Compound  Symmetry  System  Method  Remark  Result
Gd6Zn23  Fm-3m  -  DFT (PBEsol)  -  formation energy per atom -0.32 eV per atom
BaAu<sub>4</sub>Zn<sub>6</sub>  P-6m2  -  RPBE  −2.33 eV on another face  ΔE_Cl (RPBE) -1.49 eV
Mo<sub>3</sub>Ni<sub>2</sub>N  P4<sub>1</sub>32  (110) face, nonmagnetic calculation  r2SCAN meta-GGA  -  surface formation energy 2.88 J/m^2
In<sub>7</sub>TiAs<sub>8</sub>S<sub>32</sub>  I-4  -  r2SCAN+rVV10  -  computed energy gap 0.80 eV
LuInO<sub>3</sub>  Ibca  -  HSE06 hybrid DFT  -  computed energy gap 3.64 eV
Ti<sub>2</sub>Fe<sub>3</sub>Ge  P6<sub>3</sub>/mmc  -  r2SCAN meta-GGA  -  shear modulus G 97 GPa; Young's modulus E 239 GPa
BeGeSb<sub>2</sub>  I-42d  -  r2SCAN+rVV10  -  mass density 5.37 g/cm3; E<sub>compound</sub> − E<sub>competing</sub> phases 16 meV per atom; cohesive energy per atom 3.36 eV per atom
Li3SmCl6  R3, rhombohedral  -  HSE06 hybrid DFT  4f levels left out  computed lowest direct bandgap 6.44 eV; computed electronic band gap E<sub>g</sub> with SOC included 6.22 eV
YGe<sub>3</sub>  Pm-3m  -  r2SCAN meta-GGA  -  volume 19.9 A^3/atom
strontium pyroantimonate weberite  -  -  r2SCAN+rVV10  -  bulk modulus B<sub>0</sub> 153 GPa
ScVC2  R-3m  -  r2SCAN meta-GGA  -  volume 10.4 A^3/atom
TiSnO<sub>4</sub>  Cmmm  -  HSE06 hybrid DFT  -  N<sub>v</sub>*K* (electrons, HSE06) 0.9; HSE06 electron effective mass along the lightest direction 0.60 mₑ; m<sub>e</sub>* (HSE06, heaviest direction) 0.81 mₑ; min[E<sub>CB2</sub>(k) − E<sub>CB1</sub>(k)] for k near the CBM (HSE06) 1.17 eV; assured electron Fermi-surface complexity factor N<sub>v</sub>*K* at the HSE06 level 0.9; assured DOS mass m<sub>d</sub>* for electrons from HSE06 0.68 mₑ
BaPdGe3  I4mm  (102) surface  r2SCAN meta-GGA  -  surface formation energy 0.85 J/m^2
RaMn<sub>2</sub>As<sub>2</sub>  I4/mmm  (001) face, nonmagnetic calculation  r2SCAN meta-GGA  may be polar  surface formation energy 1.25 J/m^2
NbMo<sub>3</sub>B<sub>4</sub>  Amm2  -  r2SCAN meta-GGA  -  bulk modulus B<sub>0</sub> 310 GPa
Mg<sub>3</sub>IrO<sub>6</sub>  R3  -  r2SCAN meta-GGA  -  volume 10.4 A^3/atom